Relaxed structures from a DFT study of these cases:
- a 2-atom Nb cluster on bare NiSi(010), in the setting Pnma, whose b is the shortest axis
- a single Nb adatom on bare NiSi(010), in the setting Pnma, whose b is the shortest axis
- a 3-atom Nb cluster on bare NiSi(010), in the setting Pnma, whose b is the shortest axis

They can include metastable forms and reference structures, such as a clean host or a free molecule. Learned potentials proposed many of the starting structures, and made any amorphous part.

A slab (NbNi40Si40), relaxed in r2SCAN+rVV10 with the first 32 atoms held:
81
Lattice="10.1792 0 0 0 11.0949 0 0 0 25.1" pbc="T T F"
Si 4.181 0.468 2
Si 9.271 0.468 2
Si 1.636 2.305 2
Si 6.726 2.305 2
Ni 5.048 3.819 2
Ni 10.138 3.819 2
Ni 2.504 4.502 2
Ni 7.593 4.502 2
Si 4.181 6.016 2
Si 9.271 6.016 2
Si 1.636 7.853 2
Si 6.726 7.853 2
Ni 5.048 9.367 2
Ni 10.138 9.367 2
Ni 2.504 10.049 2
Ni 7.593 10.049 2
Ni 2.586 1.046 3.674
Ni 7.676 1.046 3.674
Ni 0.041 1.728 3.674
Ni 5.131 1.728 3.674
Si 3.453 3.242 3.674
Si 8.543 3.242 3.674
Si 0.908 5.079 3.674
Si 5.998 5.079 3.674
Ni 2.586 6.593 3.674
Ni 7.676 6.593 3.674
Ni 0.041 7.276 3.674
Ni 5.131 7.276 3.674
Si 3.453 8.79 3.674
Si 8.543 8.79 3.674
Si 0.908 10.627 3.674
Si 5.998 10.627 3.674
Si 4.182 5.848 5.214
Si 9.268 5.872 5.206
Si 1.633 7.988 5.204
Si 6.725 8.001 5.214
Ni 10.116 3.738 5.339
Ni 10.109 9.435 5.326
Si 9.257 0.531 5.381
Si 4.151 0.582 5.441
Si 1.606 2.204 5.43
Ni 5.025 3.728 5.395
Ni 2.465 4.4 5.357
Ni 7.57 4.406 5.379
Ni 5.025 9.474 5.375
Ni 2.492 10.119 5.364
Ni 7.569 10.14 5.369
Si 6.718 2.213 5.452
Ni 2.583 6.599 6.649
Ni 7.687 6.624 6.678
Ni 0.048 7.252 6.653
Ni 5.133 7.252 6.657
Si 0.872 5.138 6.909
Si 6.014 5.139 6.943
Si 3.426 8.699 6.913
Si 8.539 8.735 6.911
Ni 0.004 1.611 7.123
Si 0.9 10.546 7.122
Ni 7.664 1.093 7.248
Si 3.346 3.297 7.226
Si 8.708 3.437 7.186
Si 6.062 10.588 7.178
Ni 2.522 1.11 7.253
Ni 5.063 1.716 7.261
Ni 10.106 8.928 8.543
Ni 5.02 8.976 8.5
Si 4.106 0.039 8.59
Ni 4.939 4.151 8.559
Ni 2.422 4.965 8.562
Ni 7.588 4.983 8.6
Si 4.262 6.379 8.594
Si 1.723 7.452 8.609
Si 6.751 7.452 8.62
Ni 2.41 9.701 8.566
Ni 7.544 9.671 8.614
Si 6.627 2.707 8.747
Si 9.253 6.671 8.685
Si 9.314 0.009 8.763
Si 1.33 2.775 8.796
Ni 10.091 4.577 8.841
Nb 8.98 2.383 9.481

A slab (NbNi40Si40), relaxed in r2SCAN+rVV10 with the first 32 atoms held:
81
Lattice="10.1792 0 0 0 11.0949 0 0 0 25.1" pbc="T T F"
Si 4.181 0.468 2
Si 9.271 0.468 2
Si 1.636 2.305 2
Si 6.726 2.305 2
Ni 5.048 3.819 2
Ni 10.138 3.819 2
Ni 2.504 4.502 2
Ni 7.593 4.502 2
Si 4.181 6.016 2
Si 9.271 6.016 2
Si 1.636 7.853 2
Si 6.726 7.853 2
Ni 5.048 9.367 2
Ni 10.138 9.367 2
Ni 2.504 10.049 2
Ni 7.593 10.049 2
Ni 2.586 1.046 3.674
Ni 7.676 1.046 3.674
Ni 0.041 1.728 3.674
Ni 5.131 1.728 3.674
Si 3.453 3.242 3.674
Si 8.543 3.242 3.674
Si 0.908 5.079 3.674
Si 5.998 5.079 3.674
Ni 2.586 6.593 3.674
Ni 7.676 6.593 3.674
Ni 0.041 7.276 3.674
Ni 5.131 7.276 3.674
Si 3.453 8.79 3.674
Si 8.543 8.79 3.674
Si 0.908 10.627 3.674
Si 5.998 10.627 3.674
Si 4.201 0.443 5.332
Si 9.235 0.457 5.322
Si 6.704 2.294 5.307
Si 1.623 2.385 5.274
Ni 10.123 3.867 5.345
Ni 7.595 4.54 5.254
Ni 5.031 9.344 5.348
Ni 5.053 3.835 5.365
Ni 2.491 4.543 5.374
Si 4.186 6.038 5.401
Si 9.267 6.072 5.384
Si 1.609 7.79 5.422
Si 6.695 7.827 5.35
Ni 10.118 9.341 5.368
Ni 2.503 9.992 5.409
Ni 7.587 10.038 5.355
Ni 2.569 1.06 6.826
Ni 0.05 1.74 6.895
Si 8.522 3.258 6.883
Si 6.036 10.652 6.932
Ni 7.691 1.114 7.038
Ni 5.182 1.716 7.017
Si 3.462 3.2 6.972
Ni 7.651 6.629 6.99
Si 0.838 10.705 6.965
Si 6.352 4.649 7.142
Si 0.832 5.059 7.135
Ni 5.144 7.198 7.132
Si 8.494 8.78 7.095
Ni 2.573 6.607 7.179
Ni 10.142 7.183 7.219
Si 3.582 8.789 7.16
Ni 2.451 4.396 8.524
Ni 10.03 9.544 8.543
Ni 2.441 10.163 8.45
Ni 10.066 3.575 8.596
Ni 4.991 3.65 8.642
Si 1.56 8.109 8.566
Ni 7.551 10.189 8.63
Si 1.78 2.261 8.669
Si 8.797 5.486 8.743
Si 4.213 5.757 8.713
Ni 5.048 9.787 8.702
Si 9.328 0.663 8.763
Si 3.811 0.8 8.8
Si 6.678 8.051 8.752
Ni 6.476 5.789 9.031
Si 6.168 0.921 9.109
Nb 7.453 3.128 9.103

A slab (NbNi40Si40), relaxed in r2SCAN+rVV10 with the first 32 atoms held:
81
Lattice="10.1792 0 0 0 11.0949 0 0 0 25.1" pbc="T T F"
Si 4.181 0.468 2
Si 9.271 0.468 2
Si 1.636 2.305 2
Si 6.726 2.305 2
Ni 5.048 3.819 2
Ni 10.138 3.819 2
Ni 2.504 4.502 2
Ni 7.593 4.502 2
Si 4.181 6.016 2
Si 9.271 6.016 2
Si 1.636 7.853 2
Si 6.726 7.853 2
Ni 5.048 9.367 2
Ni 10.138 9.367 2
Ni 2.504 10.049 2
Ni 7.593 10.049 2
Ni 2.586 1.046 3.674
Ni 7.676 1.046 3.674
Ni 0.041 1.728 3.674
Ni 5.131 1.728 3.674
Si 3.453 3.242 3.674
Si 8.543 3.242 3.674
Si 0.908 5.079 3.674
Si 5.998 5.079 3.674
Ni 2.586 6.593 3.674
Ni 7.676 6.593 3.674
Ni 0.041 7.276 3.674
Ni 5.131 7.276 3.674
Si 3.453 8.79 3.674
Si 8.543 8.79 3.674
Si 0.908 10.627 3.674
Si 5.998 10.627 3.674
Si 4.19 0.331 5.227
Si 6.731 2.431 5.245
Si 9.282 0.379 5.259
Si 1.592 2.389 5.255
Ni 10.122 9.292 5.312
Ni 2.488 9.963 5.333
Ni 5.032 3.922 5.389
Ni 10.112 3.865 5.357
Ni 2.479 4.553 5.361
Ni 7.583 4.581 5.379
Si 4.144 6.122 5.435
Si 9.264 6.085 5.393
Si 1.612 7.763 5.408
Si 6.723 7.79 5.434
Ni 5.026 9.296 5.386
Ni 7.575 9.994 5.359
Ni 2.599 1.047 6.702
Ni 5.121 1.719 6.714
Ni 7.682 1.073 6.76
Ni 0.063 1.608 6.903
Si 3.406 3.167 6.924
Si 8.561 3.179 6.944
Si 0.939 10.601 6.872
Si 6.008 10.677 6.956
Si 0.886 5.049 7.132
Ni 0.018 7.217 7.123
Si 8.702 9.022 7.133
Si 6.055 5.113 7.156
Ni 2.532 6.67 7.209
Ni 7.682 6.686 7.237
Ni 5.069 7.3 7.237
Si 3.328 8.858 7.218
Ni 5.004 3.577 8.468
Si 4.292 0.756 8.622
Si 1.753 1.995 8.643
Si 6.64 2.019 8.617
Ni 10.093 3.475 8.588
Ni 2.423 4.237 8.559
Ni 7.546 4.21 8.595
Si 4.102 5.693 8.606
Ni 4.937 9.648 8.557
Ni 7.576 10.428 8.611
Ni 2.421 10.517 8.605
Si 9.3 5.67 8.779
Si 6.627 8.215 8.758
Si 1.315 8.44 8.816
Ni 10.062 10.414 8.791
Si 8.977 1.323 8.881
Nb 9.04 8.118 9.438

A slab (NbNi40Si40), relaxed in RPBE with the first 32 atoms held:
81
Lattice="10.1792 0 0 0 11.0949 0 0 0 25.1" pbc="T T F"
Si 4.181 0.468 2
Si 9.271 0.468 2
Si 1.636 2.305 2
Si 6.726 2.305 2
Ni 5.048 3.819 2
Ni 10.138 3.819 2
Ni 2.504 4.502 2
Ni 7.593 4.502 2
Si 4.181 6.016 2
Si 9.271 6.016 2
Si 1.636 7.853 2
Si 6.726 7.853 2
Ni 5.048 9.367 2
Ni 10.138 9.367 2
Ni 2.504 10.049 2
Ni 7.593 10.049 2
Ni 2.586 1.046 3.674
Ni 7.676 1.046 3.674
Ni 0.041 1.728 3.674
Ni 5.131 1.728 3.674
Si 3.453 3.242 3.674
Si 8.543 3.242 3.674
Si 0.908 5.079 3.674
Si 5.998 5.079 3.674
Ni 2.586 6.593 3.674
Ni 7.676 6.593 3.674
Ni 0.041 7.276 3.674
Ni 5.131 7.276 3.674
Si 3.453 8.79 3.674
Si 8.543 8.79 3.674
Si 0.908 10.627 3.674
Si 5.998 10.627 3.674
Si 1.638 2.365 5.335
Ni 7.577 4.549 5.337
Si 4.22 0.471 5.402
Si 9.235 0.47 5.386
Si 6.715 2.267 5.382
Ni 5.04 3.845 5.432
Ni 10.119 3.877 5.397
Ni 2.485 4.559 5.435
Si 6.689 7.777 5.443
Ni 5.026 9.34 5.414
Ni 10.11 9.321 5.421
Ni 2.499 9.992 5.449
Ni 7.581 10.021 5.426
Si 4.196 6.085 5.496
Si 9.266 6.117 5.478
Si 1.621 7.751 5.511
Ni 2.593 1.058 6.943
Ni 0.072 1.736 6.98
Si 8.534 3.286 7.006
Ni 5.201 1.721 7.147
Si 3.45 3.245 7.108
Ni 7.645 6.624 7.149
Si 6.042 10.611 7.073
Si 0.846 10.655 7.074
Ni 7.718 1.105 7.179
Si 8.522 8.82 7.243
Si 6.309 4.584 7.297
Si 0.849 4.992 7.261
Ni 2.567 6.618 7.349
Ni 5.118 7.226 7.298
Si 3.551 8.885 7.304
Ni 10.15 7.154 7.417
Ni 2.407 10.258 8.727
Ni 10.057 3.512 8.822
Ni 2.408 4.328 8.782
Si 1.572 8.137 8.799
Ni 10.033 9.623 8.799
Si 1.729 2.132 8.869
Ni 4.931 3.576 8.902
Si 8.852 5.512 8.932
Si 4.186 5.749 8.928
Si 6.686 8.052 8.946
Ni 5.046 9.839 8.926
Ni 7.578 10.194 8.858
Si 9.367 0.813 9.004
Si 3.856 0.903 9.002
Ni 6.469 5.747 9.23
Si 6.216 0.934 9.329
Nb 7.478 3.147 9.278

A slab (Nb2Ni40Si40), relaxed in r2SCAN+rVV10 with the first 32 atoms held:
82
Lattice="10.1792 0 0 0 11.0949 0 0 0 25.1" pbc="T T F"
Si 4.181 0.468 2
Si 9.271 0.468 2
Si 1.636 2.305 2
Si 6.726 2.305 2
Ni 5.048 3.819 2
Ni 10.138 3.819 2
Ni 2.504 4.502 2
Ni 7.593 4.502 2
Si 4.181 6.016 2
Si 9.271 6.016 2
Si 1.636 7.853 2
Si 6.726 7.853 2
Ni 5.048 9.367 2
Ni 10.138 9.367 2
Ni 2.504 10.049 2
Ni 7.593 10.049 2
Ni 2.586 1.046 3.674
Ni 7.676 1.046 3.674
Ni 0.041 1.728 3.674
Ni 5.131 1.728 3.674
Si 3.453 3.242 3.674
Si 8.543 3.242 3.674
Si 0.908 5.079 3.674
Si 5.998 5.079 3.674
Ni 2.586 6.593 3.674
Ni 7.676 6.593 3.674
Ni 0.041 7.276 3.674
Ni 5.131 7.276 3.674
Si 3.453 8.79 3.674
Si 8.543 8.79 3.674
Si 0.908 10.627 3.674
Si 5.998 10.627 3.674
Si 4.185 5.936 5.246
Si 9.273 5.865 5.22
Si 1.638 7.977 5.234
Si 6.678 7.969 5.249
Ni 5.038 3.757 5.293
Ni 2.487 4.453 5.346
Si 4.151 0.572 5.418
Si 6.697 2.2 5.442
Si 1.645 2.259 5.402
Ni 10.107 3.73 5.396
Ni 7.577 4.396 5.353
Ni 5.016 9.437 5.376
Ni 10.127 9.484 5.413
Ni 2.488 10.132 5.352
Ni 7.569 10.113 5.375
Si 9.25 0.575 5.461
Ni 7.667 6.597 6.662
Ni 0.036 7.252 6.69
Ni 2.605 6.635 6.753
Si 0.928 5.142 6.907
Si 5.994 5.062 6.859
Ni 5.135 7.172 6.889
Si 8.531 8.73 6.949
Si 3.443 8.751 6.914
Si 3.647 3.524 7.14
Ni 7.649 1.093 7.248
Ni 2.594 1.25 7.197
Ni 5.114 1.667 7.165
Si 1.153 10.455 7.224
Si 5.945 10.63 7.178
Ni 0.007 1.758 7.259
Si 8.437 3.292 7.263
Ni 9.969 4.34 8.593
Ni 7.474 4.955 8.571
Si 6.785 7.552 8.608
Ni 10.134 8.952 8.576
Ni 5.012 9.058 8.558
Ni 7.51 9.787 8.566
Si 9.219 0.118 8.734
Ni 2.436 4.952 8.658
Si 9.124 6.557 8.655
Si 1.359 7.121 8.73
Si 1.42 2.846 8.831
Si 6.296 2.967 8.795
Ni 4.907 4.976 8.781
Si 3.965 0.013 8.866
Si 3.801 7.002 8.894
Ni 2.532 9.13 8.939
Nb 3.824 2.546 9.425
Nb 1.44 0.411 9.465

A slab (Nb2Ni40Si40), relaxed in r2SCAN+rVV10 with the first 32 atoms held:
82
Lattice="10.1792 0 0 0 11.0949 0 0 0 25.1" pbc="T T F"
Si 4.181 0.468 2
Si 9.271 0.468 2
Si 1.636 2.305 2
Si 6.726 2.305 2
Ni 5.048 3.819 2
Ni 10.138 3.819 2
Ni 2.504 4.502 2
Ni 7.593 4.502 2
Si 4.181 6.016 2
Si 9.271 6.016 2
Si 1.636 7.853 2
Si 6.726 7.853 2
Ni 5.048 9.367 2
Ni 10.138 9.367 2
Ni 2.504 10.049 2
Ni 7.593 10.049 2
Ni 2.586 1.046 3.674
Ni 7.676 1.046 3.674
Ni 0.041 1.728 3.674
Ni 5.131 1.728 3.674
Si 3.453 3.242 3.674
Si 8.543 3.242 3.674
Si 0.908 5.079 3.674
Si 5.998 5.079 3.674
Ni 2.586 6.593 3.674
Ni 7.676 6.593 3.674
Ni 0.041 7.276 3.674
Ni 5.131 7.276 3.674
Si 3.453 8.79 3.674
Si 8.543 8.79 3.674
Si 0.908 10.627 3.674
Si 5.998 10.627 3.674
Si 6.702 7.905 5.237
Si 4.174 5.914 5.267
Si 9.276 5.961 5.287
Si 1.644 7.932 5.265
Ni 5.012 9.412 5.332
Ni 10.129 9.435 5.345
Ni 7.599 10.105 5.35
Si 9.268 0.541 5.407
Si 4.094 0.607 5.432
Si 1.587 2.231 5.428
Si 6.747 2.292 5.375
Ni 5.031 3.744 5.376
Ni 10.12 3.79 5.367
Ni 2.481 4.435 5.359
Ni 7.592 4.481 5.352
Ni 2.467 10.108 5.387
Ni 2.591 6.595 6.835
Ni 7.701 6.639 6.826
Ni 0.098 7.247 6.801
Ni 5.066 7.151 6.884
Si 3.458 8.713 6.905
Si 5.933 10.859 6.85
Si 0.887 5.139 6.972
Si 6.03 5.089 6.956
Ni 7.706 1.154 7.118
Si 3.432 3.288 7.143
Si 8.755 8.831 7.08
Ni 2.502 1.114 7.234
Ni 10.17 1.68 7.204
Ni 5.123 1.804 7.243
Si 8.549 3.33 7.158
Si 0.795 10.583 7.203
Ni 6.578 8.856 7.321
Ni 2.49 9.898 8.472
Si 1.486 2.695 8.645
Ni 4.994 4.068 8.596
Ni 2.456 4.74 8.552
Ni 7.541 4.824 8.626
Ni 10.01 4.243 8.653
Ni 0.184 8.882 8.727
Si 4.077 0.281 8.812
Si 6.774 2.638 8.849
Si 4.167 6.232 8.841
Si 9.224 6.579 8.811
Si 2.15 7.7 8.837
Si 9.091 10.925 8.826
Si 6.677 6.98 8.971
Nb 4.879 8.808 9.174
Nb 6.559 0.05 9.269
Ni 7.998 8.821 9.275

A slab (Nb2Ni40Si40, net moment 1.2 μB), relaxed in r2SCAN+rVV10 with the first 32 atoms held:
82
Lattice="10.1792 0 0 0 11.0949 0 0 0 25.1" pbc="T T F"
Si 4.181 0.468 2
Si 9.271 0.468 2
Si 1.636 2.305 2
Si 6.726 2.305 2
Ni 5.048 3.819 2
Ni 10.138 3.819 2
Ni 2.504 4.502 2
Ni 7.593 4.502 2
Si 4.181 6.016 2
Si 9.271 6.016 2
Si 1.636 7.853 2
Si 6.726 7.853 2
Ni 5.048 9.367 2
Ni 10.138 9.367 2
Ni 2.504 10.049 2
Ni 7.593 10.049 2
Ni 2.586 1.046 3.674
Ni 7.676 1.046 3.674
Ni 0.041 1.728 3.674
Ni 5.131 1.728 3.674
Si 3.453 3.242 3.674
Si 8.543 3.242 3.674
Si 0.908 5.079 3.674
Si 5.998 5.079 3.674
Ni 2.586 6.593 3.674
Ni 7.676 6.593 3.674
Ni 0.041 7.276 3.674
Ni 5.131 7.276 3.674
Si 3.453 8.79 3.674
Si 8.543 8.79 3.674
Si 0.908 10.627 3.674
Si 5.998 10.627 3.674
Si 9.272 0.355 5.245
Si 6.725 2.446 5.23
Si 4.13 0.364 5.26
Si 1.644 2.373 5.26
Ni 10.125 3.862 5.346
Ni 2.495 4.562 5.293
Ni 5.035 3.923 5.354
Ni 7.563 4.584 5.396
Si 4.149 6.122 5.441
Si 9.275 6.059 5.398
Si 1.604 7.743 5.421
Ni 5.025 9.31 5.37
Ni 10.129 9.29 5.356
Ni 7.587 9.937 5.41
Ni 2.475 9.981 5.377
Si 6.703 7.75 5.457
Ni 7.665 1.067 6.71
Ni 5.122 1.723 6.69
Ni 0.063 1.687 6.768
Ni 2.602 1.166 6.934
Si 8.56 3.178 6.913
Si 3.455 3.271 6.865
Si 0.914 10.67 6.919
Si 5.991 10.674 6.951
Si 1.097 4.785 7.14
Ni 2.562 6.653 7.174
Ni 0.049 7.061 7.197
Ni 5.106 7.235 7.232
Si 3.396 8.785 7.173
Si 8.788 8.938 7.209
Si 5.885 5.046 7.25
Ni 7.646 6.57 7.253
Si 4.294 0.696 8.61
Ni 4.93 3.408 8.564
Ni 7.416 4.012 8.58
Ni 4.975 9.587 8.553
Ni 2.472 10.355 8.573
Ni 7.614 10.413 8.558
Si 8.98 1.185 8.735
Si 6.58 1.804 8.67
Ni 10.054 3.368 8.667
Ni 2.335 3.369 8.766
Si 3.732 5.349 8.822
Si 9.054 5.479 8.82
Si 6.672 8.166 8.751
Si 1.244 1.321 8.912
Si 1.421 8.31 8.862
Ni 10.172 10.283 8.936
Nb 1.271 5.784 9.433
Nb 9.072 7.911 9.478

A slab (Nb2Ni40Si40), relaxed in RPBE with the first 32 atoms held:
82
Lattice="10.1792 0 0 0 11.0949 0 0 0 25.1" pbc="T T F"
Si 4.181 0.468 2
Si 9.271 0.468 2
Si 1.636 2.305 2
Si 6.726 2.305 2
Ni 5.048 3.819 2
Ni 10.138 3.819 2
Ni 2.504 4.502 2
Ni 7.593 4.502 2
Si 4.181 6.016 2
Si 9.271 6.016 2
Si 1.636 7.853 2
Si 6.726 7.853 2
Ni 5.048 9.367 2
Ni 10.138 9.367 2
Ni 2.504 10.049 2
Ni 7.593 10.049 2
Ni 2.586 1.046 3.674
Ni 7.676 1.046 3.674
Ni 0.041 1.728 3.674
Ni 5.131 1.728 3.674
Si 3.453 3.242 3.674
Si 8.543 3.242 3.674
Si 0.908 5.079 3.674
Si 5.998 5.079 3.674
Ni 2.586 6.593 3.674
Ni 7.676 6.593 3.674
Ni 0.041 7.276 3.674
Ni 5.131 7.276 3.674
Si 3.453 8.79 3.674
Si 8.543 8.79 3.674
Si 0.908 10.627 3.674
Si 5.998 10.627 3.674
Si 6.757 2.267 5.442
Ni 5.021 3.739 5.432
Ni 10.112 3.782 5.417
Ni 2.477 4.442 5.399
Ni 7.59 4.486 5.419
Si 4.189 5.953 5.35
Si 9.288 6.003 5.376
Si 6.697 7.847 5.351
Si 1.65 7.889 5.356
Ni 5.013 9.427 5.4
Ni 10.126 9.435 5.413
Ni 2.47 10.108 5.45
Ni 7.588 10.101 5.415
Si 9.268 0.583 5.487
Si 4.09 0.667 5.519
Si 1.598 2.205 5.51
Ni 2.606 6.572 6.982
Ni 7.722 6.62 7.007
Ni 0.12 7.228 6.986
Si 5.905 10.888 6.976
Si 6.041 5.014 7.101
Si 0.901 5.057 7.105
Ni 5.074 7.108 7.084
Si 3.471 8.741 7.056
Si 8.778 8.873 7.232
Ni 7.715 1.183 7.255
Si 3.388 3.385 7.283
Si 8.568 3.4 7.3
Si 0.812 10.551 7.315
Ni 2.513 1.135 7.384
Ni 0.003 1.691 7.356
Ni 5.114 1.86 7.394
Ni 6.579 8.877 7.466
Ni 2.483 9.891 8.696
Ni 4.975 4.083 8.83
Ni 2.424 4.786 8.845
Si 1.508 2.671 8.908
Ni 10.016 4.269 8.896
Ni 7.538 4.83 8.881
Si 4.069 0.327 9.018
Si 2.127 7.643 9.025
Ni 0.175 8.884 8.961
Si 9.121 10.991 8.981
Si 6.795 2.647 9.064
Si 4.19 6.248 9.148
Si 9.261 6.6 9.081
Si 6.685 7.003 9.207
Nb 6.562 0.07 9.428
Nb 4.864 8.82 9.375
Ni 7.982 8.874 9.513

A slab (Nb3Ni40Si40), relaxed in r2SCAN+rVV10 with the first 32 atoms held:
83
Lattice="10.1792 0 0 0 11.0949 0 0 0 25.1" pbc="T T F"
Si 4.181 0.468 2
Si 9.271 0.468 2
Si 1.636 2.305 2
Si 6.726 2.305 2
Ni 5.048 3.819 2
Ni 10.138 3.819 2
Ni 2.504 4.502 2
Ni 7.593 4.502 2
Si 4.181 6.016 2
Si 9.271 6.016 2
Si 1.636 7.853 2
Si 6.726 7.853 2
Ni 5.048 9.367 2
Ni 10.138 9.367 2
Ni 2.504 10.049 2
Ni 7.593 10.049 2
Ni 2.586 1.046 3.674
Ni 7.676 1.046 3.674
Ni 0.041 1.728 3.674
Ni 5.131 1.728 3.674
Si 3.453 3.242 3.674
Si 8.543 3.242 3.674
Si 0.908 5.079 3.674
Si 5.998 5.079 3.674
Ni 2.586 6.593 3.674
Ni 7.676 6.593 3.674
Ni 0.041 7.276 3.674
Ni 5.131 7.276 3.674
Si 3.453 8.79 3.674
Si 8.543 8.79 3.674
Si 0.908 10.627 3.674
Si 5.998 10.627 3.674
Si 4.158 5.91 5.242
Ni 10.126 3.743 5.345
Ni 5.037 3.761 5.322
Si 9.247 5.905 5.25
Si 1.603 7.944 5.26
Si 6.706 7.96 5.264
Ni 2.509 10.111 5.327
Si 4.23 0.529 5.42
Si 9.259 0.553 5.422
Si 1.629 2.233 5.402
Ni 2.482 4.419 5.374
Ni 7.567 4.4 5.373
Ni 5.043 9.444 5.4
Ni 10.118 9.453 5.388
Ni 7.569 10.131 5.377
Si 6.662 2.179 5.466
Ni 2.558 6.618 6.774
Ni 7.656 6.624 6.773
Ni 0.015 7.209 6.794
Ni 5.108 7.208 6.763
Si 0.886 5.07 6.942
Si 5.981 5.065 6.934
Si 3.425 8.753 6.904
Si 8.525 8.764 6.918
Ni 2.639 1.097 7.077
Si 3.659 3.429 7.14
Ni 7.716 1.148 7.234
Ni 0.092 1.635 7.153
Si 8.745 3.503 7.165
Si 1.115 10.439 7.155
Ni 5.151 1.506 7.291
Si 6.248 10.464 7.389
Ni 2.441 4.855 8.627
Ni 7.512 4.867 8.634
Ni 4.982 8.982 8.554
Ni 10.122 9.04 8.585
Si 3.704 6.938 8.837
Si 1.193 6.998 8.832
Si 6.274 6.969 8.819
Si 3.866 10.979 8.833
Ni 4.947 4.961 8.917
Ni 10.011 5.013 8.942
Si 8.795 6.966 8.856
Ni 2.451 9.024 8.914
Ni 7.556 8.982 8.89
Si 6.174 2.921 9.011
Si 8.908 10.957 8.951
Nb 8.743 2.377 9.338
Si 1.041 3.097 9.299
Nb 1.279 0.544 9.362
Nb 3.54 2.393 9.359

A slab (Nb3Ni40Si40), relaxed in r2SCAN+rVV10 with the first 32 atoms held:
83
Lattice="10.1792 0 0 0 11.0949 0 0 0 25.1" pbc="T T F"
Si 4.181 0.468 2
Si 9.271 0.468 2
Si 1.636 2.305 2
Si 6.726 2.305 2
Ni 5.048 3.819 2
Ni 10.138 3.819 2
Ni 2.504 4.502 2
Ni 7.593 4.502 2
Si 4.181 6.016 2
Si 9.271 6.016 2
Si 1.636 7.853 2
Si 6.726 7.853 2
Ni 5.048 9.367 2
Ni 10.138 9.367 2
Ni 2.504 10.049 2
Ni 7.593 10.049 2
Ni 2.586 1.046 3.674
Ni 7.676 1.046 3.674
Ni 0.041 1.728 3.674
Ni 5.131 1.728 3.674
Si 3.453 3.242 3.674
Si 8.543 3.242 3.674
Si 0.908 5.079 3.674
Si 5.998 5.079 3.674
Ni 2.586 6.593 3.674
Ni 7.676 6.593 3.674
Ni 0.041 7.276 3.674
Ni 5.131 7.276 3.674
Si 3.453 8.79 3.674
Si 8.543 8.79 3.674
Si 0.908 10.627 3.674
Si 5.998 10.627 3.674
Si 1.613 2.41 5.243
Si 4.16 0.361 5.267
Si 9.237 0.374 5.261
Si 6.699 2.418 5.251
Ni 2.495 4.558 5.323
Ni 7.586 4.581 5.346
Ni 10.147 9.303 5.327
Ni 5.023 3.923 5.373
Ni 10.123 3.91 5.385
Si 9.267 6.095 5.4
Si 1.686 7.785 5.425
Si 6.714 7.767 5.42
Ni 5.025 9.287 5.379
Ni 2.5 9.969 5.4
Ni 7.575 9.961 5.387
Si 4.112 6.147 5.468
Ni 2.564 1.112 6.763
Ni 7.648 1.111 6.786
Ni 0.013 1.7 6.771
Ni 5.111 1.696 6.776
Si 8.52 3.248 6.94
Si 3.44 3.255 6.934
Si 5.982 10.65 6.921
Si 0.886 10.66 6.903
Ni 7.736 6.688 7.146
Ni 0.095 7.219 7.081
Si 6.21 4.81 7.169
Si 1.163 4.87 7.174
Ni 5.184 7.174 7.22
Si 8.763 8.993 7.158
Ni 2.611 6.835 7.304
Si 3.728 8.958 7.407
Ni 4.96 3.459 8.635
Ni 10.065 3.465 8.624
Ni 2.437 10.435 8.557
Ni 7.575 10.382 8.588
Si 8.82 1.328 8.825
Si 1.152 1.379 8.837
Si 3.721 1.358 8.824
Si 1.33 8.437 8.838
Si 6.245 1.363 8.859
Ni 7.456 3.314 8.937
Ni 2.39 3.355 8.91
Ni 10.08 10.389 8.907
Ni 5.009 10.453 8.896
Si 3.601 5.388 9.021
Si 6.34 8.48 8.97
Si 8.653 5.231 9.285
Nb 6.17 5.96 9.327
Nb 0.97 5.948 9.373
Nb 8.902 7.779 9.355

A slab (Nb3Ni40Si40), relaxed in RPBE with the first 32 atoms held:
83
Lattice="10.1792 0 0 0 11.0949 0 0 0 25.1" pbc="T T F"
Si 4.181 0.468 2
Si 9.271 0.468 2
Si 1.636 2.305 2
Si 6.726 2.305 2
Ni 5.048 3.819 2
Ni 10.138 3.819 2
Ni 2.504 4.502 2
Ni 7.593 4.502 2
Si 4.181 6.016 2
Si 9.271 6.016 2
Si 1.636 7.853 2
Si 6.726 7.853 2
Ni 5.048 9.367 2
Ni 10.138 9.367 2
Ni 2.504 10.049 2
Ni 7.593 10.049 2
Ni 2.586 1.046 3.674
Ni 7.676 1.046 3.674
Ni 0.041 1.728 3.674
Ni 5.131 1.728 3.674
Si 3.453 3.242 3.674
Si 8.543 3.242 3.674
Si 0.908 5.079 3.674
Si 5.998 5.079 3.674
Ni 2.586 6.593 3.674
Ni 7.676 6.593 3.674
Ni 0.041 7.276 3.674
Ni 5.131 7.276 3.674
Si 3.453 8.79 3.674
Si 8.543 8.79 3.674
Si 0.908 10.627 3.674
Si 5.998 10.627 3.674
Si 1.618 2.354 5.339
Si 6.704 2.365 5.346
Si 4.167 0.411 5.361
Si 9.234 0.43 5.359
Ni 5.025 3.925 5.44
Ni 10.124 3.902 5.44
Ni 2.486 4.563 5.403
Ni 7.576 4.589 5.421
Ni 10.133 9.301 5.407
Si 9.278 6.131 5.478
Si 4.132 6.174 5.537
Si 6.723 7.722 5.505
Si 1.681 7.751 5.5
Ni 5.02 9.277 5.454
Ni 2.499 9.971 5.457
Ni 7.573 9.96 5.453
Ni 2.583 1.115 6.955
Ni 7.66 1.125 6.991
Ni 0.03 1.69 6.967
Ni 5.129 1.693 6.969
Si 0.899 10.614 7.049
Si 3.451 3.297 7.079
Si 8.54 3.294 7.074
Si 5.994 10.609 7.067
Ni 0.097 7.205 7.236
Si 6.198 4.777 7.31
Si 1.118 4.852 7.293
Ni 7.742 6.68 7.297
Si 8.737 9.008 7.29
Ni 2.612 6.829 7.422
Ni 5.177 7.155 7.376
Si 3.705 8.992 7.505
Ni 2.44 10.427 8.797
Ni 7.572 10.363 8.834
Ni 4.956 3.471 8.875
Ni 10.07 3.466 8.86
Si 1.333 8.418 9.03
Si 6.247 1.349 9.117
Si 8.828 1.322 9.082
Si 1.164 1.383 9.089
Si 3.727 1.366 9.082
Ni 7.47 3.309 9.127
Ni 2.402 3.377 9.119
Ni 4.997 10.438 9.093
Ni 10.084 10.391 9.12
Si 3.633 5.467 9.2
Si 6.303 8.458 9.197
Si 8.682 5.255 9.497
Nb 1.015 5.921 9.547
Nb 6.2 5.943 9.516
Nb 8.895 7.814 9.534
